Task: estimate the PBEsol result for eta-Hf3N2 (R-3m, rhombohedral).
Answer: shear modulus 142 GPa and E 350 GPa